[HSE06 hybrid DFT] LiOH·H2O (Cm): calculated least direct gap = 6.57 eV
[r2SCAN+rVV10] La2O2(CO3) (C2): calculated least direct gap = 4.37 eV